Computed values

NaSn<sub>3</sub> [No. 221], +2.4% strain applied along the [001] axis by PBE -> electronic density of states near the Fermi level (within about 0.2 eV) 0.435 states/eV per atom
ScSbTe<sub>3</sub> [No. 71], P = 4 GPa by PBE (remark: doubtful) -> electronic density of states near the Fermi level (within about 0.2 eV) 0.555 states/eV per atom
TaSbS5 [Pm], at 12 GPa by PBE -> electronic density of states near the Fermi level (within about 0.2 eV) 0.253 states/eV per atom
SnSi<sub>3</sub>C<sub>2</sub>Ge<sub>2</sub> [No. 25] by PBEsol -> electronic density of states near the Fermi level (within about 0.2 eV) 0.224 states/eV per atom
α-Sn [Fd-3m], -1.6% uniaxial strain along [001] by LDA (VWN)+SOC -> electronic density of states near the Fermi level (within about 0.2 eV) 0.105 states/eV per atom
Rh<sub>6</sub>AgNi [No. 187] by revTPSS -> electronic density of states near the Fermi level (within about 0.2 eV) 1.459 states/eV per atom, spin polarisation near the Fermi level -37.53 %, maximum site-projected spin moment 0.979 Bohr magnetons
SrBeTiPb2 [P4/nmm], -0.75% biaxial strain in the (001) plane by MS2 (remark: doubtful) -> electronic density of states near the Fermi level (within about 0.2 eV) 0.435 states/eV per atom, maximum site-projected spin moment 1.285 Bohr magnetons
ScTaC2 [R-3m] by PBEsol -> electronic density of states near the Fermi level (within about 0.2 eV) 0.149 states/eV per atom
Cu5NiSn2 [Pm], +1.6% uniaxial strain along [001] by PBE -> electronic density of states near the Fermi level (within about 0.2 eV) 0.353 states/eV per atom
Co<sub>2</sub>PtAl [No. 47], under biaxial strain of -0.8% in the (100) plane by PBE -> electronic density of states near the Fermi level (within about 0.2 eV) 1.159 states/eV per atom, average v<sub>F</sub> 2.318 10⁵ m/s, spin polarisation near the Fermi level -65.56 %, maximum site-projected spin moment 1.190 Bohr magnetons
MoGeSi [No. 107], under biaxial strain of -1% in the (001) plane by r2SCAN -> electronic density of states near the Fermi level (within about 0.2 eV) 0.093 states/eV per atom
ScTi3N4 [Pm-3m], -2% biaxial strain in the (001) plane by PBE -> electronic density of states near the Fermi level (within about 0.2 eV) 0.368 states/eV per atom, total energy per atom referenced to zero strain 16.66 meV atom⁻¹, average in-plane normal stress (+ tensile, − compressive) -13.64 GPa
Re<sub>2</sub>Zn [No. 139] by PBE -> electronic density of states near the Fermi level (within about 0.2 eV) 0.379 states/eV per atom, average v<sub>F</sub> 5.197 10⁵ m/s
InFeO<sub>3</sub> [No. 167] by PBE -> electronic density of states near the Fermi level (within about 0.2 eV) 0.595 states/eV per atom, spin polarisation near the Fermi level -48.25 %, maximum site-projected spin moment 2.115 Bohr magnetons
AsMn<sub>2</sub>SbO<sub>6</sub> [No. 160] by PBE -> electronic density of states near the Fermi level (within about 0.2 eV) 0.148 states/eV per atom, spin polarisation near the Fermi level 100 %, maximum site-projected spin moment 3.730 Bohr magnetons
CsCl-type PdLi [Pm-3m] by PBEsol -> electronic density of states near the Fermi level (within about 0.2 eV) 0.356 states/eV per atom, average v<sub>F</sub> 7.344 10⁵ m/s
Ge<sub>2</sub>Ga<sub>2</sub>S<sub>5</sub> [No. 164] by LDA -> electronic density of states near the Fermi level (within about 0.2 eV) 0.108 states/eV per atom, elastic constant C<sub>11</sub> 79.87 GPa, elastic constant C<sub>12</sub> 101.0 GPa, elastic constant C<sub>13</sub> 27.44 GPa, elastic constant C<sub>33</sub> 65.64 GPa, elastic constant C<sub>44</sub> 3.05 GPa
PdNi<sub>3</sub> [No. 123] by LDA (VWN) -> electronic density of states near the Fermi level (within about 0.2 eV) 1.830 states/eV per atom, spin polarisation near the Fermi level -76.69 %, maximum site-projected spin moment 0.709 Bohr magnetons
W<sub>5</sub>Co [No. 65], P = 5 GPa by r²SCAN+rVV10 -> electronic density of states near the Fermi level (within about 0.2 eV) 0.594 states/eV per atom, spin polarisation near the Fermi level 7.57 %, maximum site-projected spin moment 1.792 Bohr magnetons
MgNi<sub>2</sub>In [No. 225], lattice parameters set to MgAg<sub>2</sub>In values by r2SCAN -> electronic density of states near the Fermi level (within about 0.2 eV) 0.593 states/eV per atom, average v<sub>F</sub> 4.580 10⁵ m/s, spin polarisation near the Fermi level -41.31 %, maximum site-projected spin moment 0.575 Bohr magnetons
AuAlO2 [R-3m], at 3 GPa by PBE (remark: doubtful) -> electronic density of states near the Fermi level (within about 0.2 eV) 0.049 states/eV per atom
TaWMoP<sub>3</sub> [No. 156] by PBEsol -> electronic density of states near the Fermi level (within about 0.2 eV) 0.448 states/eV per atom, polarization-averaged intraband plasma energy 4.574 eV, bare in-plane plasma frequency ω<sub>p</sub>,ab 4.231 eV, free-carrier plasma energy in the c direction 5.193 eV, direction-averaged resistivity scaling figure of merit (ρ<sub>0λ</sub>) 12.71 10⁻¹⁶ Ω m², resistivity–mean free path product in the basal plane 13.88 10⁻¹⁶ Ω m²
CuS [No. 131], P = 20 GPa by r2SCAN (remark: doubtful) -> electronic density of states near the Fermi level (within about 0.2 eV) 0.344 states/eV per atom
AlVC2 [P3m1], +1% biaxial strain in the (0001) plane by TPSS -> electronic density of states near the Fermi level (within about 0.2 eV) 0.224 states/eV per atom
Fe4N [Pm-3m], no spin by LAK -> electronic density of states near the Fermi level (within about 0.2 eV) 2.217 states/eV per atom, ΔE relative to the FM-initialized calculation 1513 meV per Fe atom
HfGa [No. 187] by PBE -> electronic density of states near the Fermi level (within about 0.2 eV) 1.081 states/eV per atom, average v<sub>F</sub> 3.789 10⁵ m/s
BaMnGe<sub>2</sub> [No. 139] by PBEsol -> electronic density of states near the Fermi level (within about 0.2 eV) 0.722 states/eV per atom, maximum site-projected spin moment 2.534 Bohr magnetons
BaHfFe2Si2 [P4mm], +1.6% biaxial strain in the (100) plane by WC -> electronic density of states near the Fermi level (within about 0.2 eV) 0.787 states/eV per atom
CaGe<sub>2</sub> [No. 139] by PBE -> electronic density of states near the Fermi level (within about 0.2 eV) 0.438 states/eV per atom, average v<sub>F</sub> 8.650 10⁵ m/s, arithmetic mean of the Voigt and Reuss shear moduli 17.19 GPa, modulus of elasticity (Hill average) 46.29 GPa, relative energy E<sub>rel</sub> (reference: R-3m structure) 181.4 meV atom⁻¹, isotropic Poisson ratio (VRH) 0.346
ZrNbCSi [R3m] by r2SCAN -> electronic density of states near the Fermi level (within about 0.2 eV) 0.684 states/eV per atom, average v<sub>F</sub> 3.524 10⁵ m/s
Co<sub>2</sub>Cu<sub>2</sub>AlGaAs<sub>2</sub> [No. 6], +2.4% (100) biaxial strain, out-of-plane dimension fixed by optB88-vdW -> electronic density of states near the Fermi level (within about 0.2 eV) 0.430 states/eV per atom
TaNbN2 [P-6m2], +3.6% uniaxial strain along [1-100], other dimensions held by r2SCAN (remark: doubtful) -> electronic density of states near the Fermi level (within about 0.2 eV) 0.041 states/eV per atom